crystal	symmetry	system	theory	remark	result
wurtzite GaN	P63mc, no. 186	substitutional silicon on the gallium site adjacent to a nitrogen interstitial, charge-state-specific ground-state geometry	r2SCAN meta-GGA	not checked against measurements	P_min (q = 0), lowest principal value of the elastic dipole tensor P_ij (P > 0 for expansion) 3.0 eV; intermediate eigenvalue of the elastic dipole tensor in charge state 0 (positive for lattice expansion) 6.9 eV; largest eigenvalue of the defect force-dipole tensor at charge 0 (positive when the defect expands the lattice) 15.3 eV
α-quartz SiO2	-	substitutional germanium on the silicon site adjacent to substitutional nitrogen on the oxygen site, charge-state-specific ground-state geometry	HSE06 hybrid DFT	the supercell may bias an open shell's anisotropy; not checked against measurements	lowest principal value of the force dipole tensor at defect charge q = +1, Fermi level at the top of the valence band (positive when it dilates the crystal) -1.0 eV; intermediate principal component of the defect elastic dipole in charge state +1, Fermi energy at the valence-band maximum, positive for a defect that expands the host 1.4 eV; highest elastic dipole principal value for the defect with charge +1, Fermi level at the top of the valence band (expansion positive) 2.2 eV
cubic Y2O3	Ia-3, no. 206	substitutional fluorine on the oxygen site adjacent to substitutional silicon on the yttrium site, charge-state-specific ground-state geometry	HSE06 hybrid DFT	the supercell may bias an open shell's anisotropy; not checked against measurements	lowest principal value of the force dipole tensor at defect charge q = -1, Fermi level at the top of the valence band (positive when it dilates the crystal) -0.1 eV; intermediate principal component of the defect elastic dipole in charge state -1, Fermi energy at the valence-band maximum, positive for a defect that expands the host 6.7 eV; highest elastic dipole principal value for the defect with charge -1, Fermi level at the top of the valence band (expansion positive) 11.1 eV
zinc blende GaAs	-	substitutional beryllium on the gallium site adjacent to a vacancy on the arsenic sublattice, charge-state-specific ground-state geometry	HSE06 hybrid DFT	-	P_min (q = 0), lowest principal value of the elastic dipole tensor P_ij (P > 0 for expansion) -16.6 eV; intermediate eigenvalue of the elastic dipole tensor in charge state 0 (positive for lattice expansion) -6.1 eV; largest eigenvalue of the defect force-dipole tensor at charge 0 (positive when the defect expands the lattice) -2.8 eV
wurtzite ZnO	P63mc	Li on Zn's site next to Li on Zn's site, in its lowest form at each charge	r2SCAN meta-GGA	not checked against measurements	P_min (q = 0), lowest principal value of the elastic dipole tensor P_ij (P > 0 for expansion) -1.5 eV; intermediate eigenvalue of the elastic dipole tensor in charge state 0 (positive for lattice expansion) 1.8 eV; largest eigenvalue of the defect force-dipole tensor at charge 0 (positive when the defect expands the lattice) 5.0 eV
α-CaF2	-	substitutional lanthanum on the calcium site adjacent to substitutional sodium on the calcium site, charge-state-specific ground-state geometry	HSE06 hybrid DFT	not checked against measurements	P_min (q = 0), lowest principal value of the elastic dipole tensor P_ij (P > 0 for expansion) 5.5 eV; intermediate eigenvalue of the elastic dipole tensor in charge state 0 (positive for lattice expansion) 5.7 eV; largest eigenvalue of the defect force-dipole tensor at charge 0 (positive when the defect expands the lattice) 6.1 eV
wurtzite AlN	-	substitutional sulfur on the nitrogen site adjacent to a vacancy on the nitrogen sublattice, charge-state-specific ground-state geometry	r2SCAN meta-GGA	not checked against measurements	lowest principal value of the force dipole tensor at defect charge q = -1, Fermi level at the top of the valence band (positive when it dilates the crystal) 12.5 eV; intermediate principal component of the defect elastic dipole in charge state -1, Fermi energy at the valence-band maximum, positive for a defect that expands the host 17.3 eV; highest elastic dipole principal value for the defect with charge -1, Fermi level at the top of the valence band (expansion positive) 27.3 eV
3C-SiC	F-43m, no. 216	substitutional aluminum on the silicon site adjacent to substitutional aluminum on the silicon site, charge-state-specific ground-state geometry	DD-r²SCAN	the pair may not be bound; not checked against measurements	lowest principal value of the force dipole tensor at defect charge q = -2, Fermi level at the top of the valence band (positive when it dilates the crystal) 11.0 eV; intermediate principal component of the defect elastic dipole in charge state -2, Fermi energy at the valence-band maximum, positive for a defect that expands the host 11.8 eV; highest elastic dipole principal value for the defect with charge -2, Fermi level at the top of the valence band (expansion positive) 12.1 eV
diamond cubic Si	Fd-3m, no. 227	substitutional platinum adjacent to substitutional sulfur, charge-state-specific ground-state geometry	r2SCAN meta-GGA	-	lowest principal value of the force dipole tensor at defect charge q = +2, Fermi level at the top of the valence band (positive when it dilates the crystal) -7.8 eV; intermediate principal component of the defect elastic dipole in charge state +2, Fermi energy at the valence-band maximum, positive for a defect that expands the host -7.8 eV; highest elastic dipole principal value for the defect with charge +2, Fermi level at the top of the valence band (expansion positive) 9.9 eV
monoclinic HfO2	P21/c	Lu on Hf's site next to Nb on Hf's site, in its lowest form at each charge	r2SCAN meta-GGA	not checked against measurements	P_min (q = 0), lowest principal value of the elastic dipole tensor P_ij (P > 0 for expansion) -0.1 eV; intermediate eigenvalue of the elastic dipole tensor in charge state 0 (positive for lattice expansion) 1.6 eV; largest eigenvalue of the defect force-dipole tensor at charge 0 (positive when the defect expands the lattice) 3.8 eV
bixbyite In2O3	-	substitutional fluorine on the oxygen site adjacent to substitutional zinc on the indium site, charge-state-specific ground-state geometry	DD-r²SCAN	not checked against measurements	P_min (q = 0), lowest principal value of the elastic dipole tensor P_ij (P > 0 for expansion) -4.7 eV; intermediate eigenvalue of the elastic dipole tensor in charge state 0 (positive for lattice expansion) -2.0 eV; largest eigenvalue of the defect force-dipole tensor at charge 0 (positive when the defect expands the lattice) -1.7 eV
hexagonal La2O3	P-3m1, no. 164	substitutional beryllium on the lanthanum site adjacent to a vacancy on the lanthanum sublattice, in the lowest-lying minimum on its diffusion path	DFT (PBEsol)	the pair may not be bound; a rival form or path lies close; not checked against measurements	lowest principal value of the force dipole tensor at defect charge q = -4, Fermi level at the top of the valence band (positive when it dilates the crystal) -7.1 eV; intermediate principal component of the defect elastic dipole in charge state -4, Fermi energy at the valence-band maximum, positive for a defect that expands the host 3.6 eV; highest elastic dipole principal value for the defect with charge -4, Fermi level at the top of the valence band (expansion positive) 3.9 eV
Si2N2O	Cmc21, no. 36	nitrogen-on-oxygen antisite adjacent to an oxygen-on-nitrogen antisite, charge-state-specific ground-state geometry	HSE06 hybrid DFT	not checked against measurements	P_min (q = 0), lowest principal value of the elastic dipole tensor P_ij (P > 0 for expansion) -3.1 eV; intermediate eigenvalue of the elastic dipole tensor in charge state 0 (positive for lattice expansion) -2.4 eV; largest eigenvalue of the defect force-dipole tensor at charge 0 (positive when the defect expands the lattice) 5.9 eV
tetragonal GeO2	-	substitutional rhodium on the germanium site, charge-state-specific ground-state geometry	HSE06 hybrid DFT	the supercell may bias an open shell's anisotropy; not checked against measurements	lowest principal value of the force dipole tensor at defect charge q = +1, Fermi level at the top of the valence band (positive when it dilates the crystal) 3.1 eV; intermediate principal component of the defect elastic dipole in charge state +1, Fermi energy at the valence-band maximum, positive for a defect that expands the host 5.7 eV; highest elastic dipole principal value for the defect with charge +1, Fermi level at the top of the valence band (expansion positive) 9.0 eV
sapphire (Al2O3)	-	substitutional zinc on the aluminum site adjacent to a vacancy on the aluminum sublattice, charge-state-specific ground-state geometry	HSE06 hybrid DFT	the pair may not be bound; the supercell may bias an open shell's anisotropy; not checked against measurements	lowest principal value of the force dipole tensor at defect charge q = -3, Fermi level at the top of the valence band (positive when it dilates the crystal) 8.7 eV; intermediate principal component of the defect elastic dipole in charge state -3, Fermi energy at the valence-band maximum, positive for a defect that expands the host 24.5 eV; highest elastic dipole principal value for the defect with charge -3, Fermi level at the top of the valence band (expansion positive) 28.0 eV
β-Ga2O3	C2/m, no. 12	substitutional carbon on the oxygen site adjacent to substitutional zinc on the gallium site, charge-state-specific ground-state geometry	HSE06 hybrid DFT	the supercell may bias an open shell's anisotropy; not checked against measurements	P_min (q = 0), lowest principal value of the elastic dipole tensor P_ij (P > 0 for expansion) 1.5 eV; intermediate eigenvalue of the elastic dipole tensor in charge state 0 (positive for lattice expansion) 7.6 eV; largest eigenvalue of the defect force-dipole tensor at charge 0 (positive when the defect expands the lattice) 15.1 eV
diamond-cubic Ge	Fd-3m, no. 227	substitutional nitrogen adjacent to substitutional silicon, charge-state-specific ground-state geometry	r2SCAN meta-GGA	-	P_min (q = 0), lowest principal value of the elastic dipole tensor P_ij (P > 0 for expansion) -15.1 eV; intermediate eigenvalue of the elastic dipole tensor in charge state 0 (positive for lattice expansion) -14.4 eV; largest eigenvalue of the defect force-dipole tensor at charge 0 (positive when the defect expands the lattice) 0.1 eV
ZrSiO4	I41/amd, no. 141	iron interstitial, in the lowest-lying minimum on its diffusion path	DFT (PBEsol)	the supercell may bias an open shell's anisotropy; not checked against measurements	lowest principal value of the force dipole tensor at defect charge q = +3, Fermi level at the top of the valence band (positive when it dilates the crystal) 11.8 eV; intermediate principal component of the defect elastic dipole in charge state +3, Fermi energy at the valence-band maximum, positive for a defect that expands the host 12.9 eV; highest elastic dipole principal value for the defect with charge +3, Fermi level at the top of the valence band (expansion positive) 20.3 eV
BN	F-43m	interstitial Ag, in the lowest form on its migration path	HSE06 hybrid DFT	not checked against measurements	P_min (q = 0), lowest principal value of the elastic dipole tensor P_ij (P > 0 for expansion) 44.1 eV; intermediate eigenvalue of the elastic dipole tensor in charge state 0 (positive for lattice expansion) 58.1 eV; largest eigenvalue of the defect force-dipole tensor at charge 0 (positive when the defect expands the lattice) 79.0 eV
ZnTe	F-43m, no. 216	oxygen interstitial, in the lowest-lying minimum on its diffusion path	DFT (PBEsol)	not checked against measurements	P_min (q = 0), lowest principal value of the elastic dipole tensor P_ij (P > 0 for expansion) 1.9 eV; intermediate eigenvalue of the elastic dipole tensor in charge state 0 (positive for lattice expansion) 2.2 eV; largest eigenvalue of the defect force-dipole tensor at charge 0 (positive when the defect expands the lattice) 7.9 eV
zinc blende Si0.5Ge0.5	F-43m, no. 216	substitutional tungsten on the silicon site, ordered alloy, lowest-energy configuration for each charge state	r2SCAN meta-GGA	the same atoms are lower as another defect; the spin is unsure; not checked against measurements	lowest principal value of the force dipole tensor at defect charge q = -1, Fermi level at the top of the valence band (positive when it dilates the crystal) 2.5 eV; intermediate principal component of the defect elastic dipole in charge state -1, Fermi energy at the valence-band maximum, positive for a defect that expands the host 2.5 eV; highest elastic dipole principal value for the defect with charge -1, Fermi level at the top of the valence band (expansion positive) 4.9 eV
zinc blende GaP	-	substitutional ruthenium on the gallium site, charge-state-specific ground-state geometry	DD-r²SCAN	not checked against measurements	P_min (q = 0), lowest principal value of the elastic dipole tensor P_ij (P > 0 for expansion) -4.7 eV; intermediate eigenvalue of the elastic dipole tensor in charge state 0 (positive for lattice expansion) -4.3 eV; largest eigenvalue of the defect force-dipole tensor at charge 0 (positive when the defect expands the lattice) 2.1 eV
HfSiO4	I41/amd	Si on Hf's site next to interstitial H, in its lowest form at each charge	HSE06 hybrid DFT	not checked against measurements	lowest principal value of the force dipole tensor at defect charge q = -1, Fermi level at the top of the valence band (positive when it dilates the crystal) 8.1 eV; intermediate principal component of the defect elastic dipole in charge state -1, Fermi energy at the valence-band maximum, positive for a defect that expands the host 13.7 eV; highest elastic dipole principal value for the defect with charge -1, Fermi level at the top of the valence band (expansion positive) 17.5 eV
ordered Hf0.5Zr0.5O2	Pc, no. 7	substitutional tungsten on the hafnium site adjacent to substitutional yttrium on the hafnium site, ordered alloy, lowest-energy configuration for each charge state	r2SCAN meta-GGA	not checked against measurements	lowest principal value of the force dipole tensor at defect charge q = +1, Fermi level at the top of the valence band (positive when it dilates the crystal) -0.4 eV; intermediate principal component of the defect elastic dipole in charge state +1, Fermi energy at the valence-band maximum, positive for a defect that expands the host 4.2 eV; highest elastic dipole principal value for the defect with charge +1, Fermi level at the top of the valence band (expansion positive) 6.8 eV
c-BAs	-	nitrogen interstitial, in the lowest-lying minimum on its diffusion path	r2SCAN meta-GGA	not checked against measurements	lowest principal value of the force dipole tensor at defect charge q = +1, Fermi level at the top of the valence band (positive when it dilates the crystal) 2.5 eV; intermediate principal component of the defect elastic dipole in charge state +1, Fermi energy at the valence-band maximum, positive for a defect that expands the host 8.3 eV; highest elastic dipole principal value for the defect with charge +1, Fermi level at the top of the valence band (expansion positive) 23.7 eV
rutile SnO2	P42/mnm, no. 136	substitutional nickel on the tin site, charge-state-specific ground-state geometry	DD-r²SCAN	the spin is unsure; the supercell may bias an open shell's anisotropy; not checked against measurements	lowest principal value of the force dipole tensor at defect charge q = -1, Fermi level at the top of the valence band (positive when it dilates the crystal) -8.0 eV; intermediate principal component of the defect elastic dipole in charge state -1, Fermi energy at the valence-band maximum, positive for a defect that expands the host -6.2 eV; highest elastic dipole principal value for the defect with charge -1, Fermi level at the top of the valence band (expansion positive) -5.6 eV
monoclinic ZrO2	P21/c	La on Zr's site next to a vacancy of O, in its lowest form at each charge	HSE06 hybrid DFT	not checked against measurements	lowest principal value of the force dipole tensor at defect charge q = -1, Fermi level at the top of the valence band (positive when it dilates the crystal) 4.7 eV; intermediate principal component of the defect elastic dipole in charge state -1, Fermi energy at the valence-band maximum, positive for a defect that expands the host 13.4 eV; highest elastic dipole principal value for the defect with charge -1, Fermi level at the top of the valence band (expansion positive) 19.9 eV
MgO	Fm-3m	Re on Mg's site, in its lowest form at each charge	DD-r²SCAN	the supercell may bias an open shell's anisotropy; not checked against measurements	lowest principal value of the force dipole tensor at defect charge q = +1, Fermi level at the top of the valence band (positive when it dilates the crystal) 3.1 eV; intermediate principal component of the defect elastic dipole in charge state +1, Fermi energy at the valence-band maximum, positive for a defect that expands the host 5.0 eV; highest elastic dipole principal value for the defect with charge +1, Fermi level at the top of the valence band (expansion positive) 5.0 eV